Computed values

| Crystal | Symmetry | Case | Method | Remark | Result |
|---|---|---|---|---|---|
| Co3Ru2Cu2 | No. 12 | at the lattice parameters of Co3Ni2Cu2 | PBEsol | - | density of states N(E) averaged over approximately EF ± 0.2 eV 1.102 states/eV per atom; electron spin polarization in an energy window around EF -10.64 %; maximum site-projected spin moment 1.052 Bohr magnetons |
| Hf2Ti2IrCu | No. 123 | - | AM05 | - | density of states N(E) averaged over approximately EF ± 0.2 eV 0.485 states/eV per atom |
| ScV2 | No. 191 | biaxially strained by +1% in the (0001) plane | GW (G0W0 from PBEsol) | - | density of states N(E) averaged over approximately EF ± 0.2 eV 0.952 states/eV per atom; average Fermi velocity 2.580 10⁵ m/s |
| MgSc2Ni | No. 123 | - | mBEEF | - | density of states N(E) averaged over approximately EF ± 0.2 eV 0.721 states/eV per atom; average Fermi velocity 4.191 10⁵ m/s |
| HfTiV2N4 | No. 25 | - | TPSS | - | density of states N(E) averaged over approximately EF ± 0.2 eV 0.607 states/eV per atom |
| Zn3CuO | Pm-3m | - | LDA | - | density of states N(E) averaged over approximately EF ± 0.2 eV 0.253 states/eV per atom |
| NaLi2CrO4 | I-42m | - | MN15-L | - | density of states N(E) averaged over approximately EF ± 0.2 eV 0.402 states/eV per atom; electron spin polarization in an energy window around EF 100 %; maximum site-projected spin moment 1.262 Bohr magnetons |
| CoNiCu3Al5 | No. 8 | - | PBEsol | - | density of states N(E) averaged over approximately EF ± 0.2 eV 0.359 states/eV per atom |
| Pd2AuNiSn4 | P-3m1 | - | LDA (VWN) | - | density of states N(E) averaged over approximately EF ± 0.2 eV 0.436 states/eV per atom |
| TaCo5Zn4 | No. 123 | - | r2SCAN | - | density of states N(E) averaged over approximately EF ± 0.2 eV 0.794 states/eV per atom; electron spin polarization in an energy window around EF -36.67 %; maximum site-projected spin moment 1.715 Bohr magnetons |
| TcCuF6 | R-3 | +1.5% biaxial strain in the (0001) plane, other dimensions held | PBEsol | doubtful: the average over energy may be far from the value at the Fermi level itself, and can even change the other way | density of states N(E) averaged over approximately EF ± 0.2 eV 1.564 states/eV per atom |
| TiCu5 | No. 216 | +1% uniaxial deformation along [110] | PBEsol | - | density of states N(E) averaged over approximately EF ± 0.2 eV 0.704 states/eV per atom; strain-induced change in total energy 0.728 meV atom⁻¹; longitudinal stress in uniaxial tension (+) or compression (−) 1.867 GPa |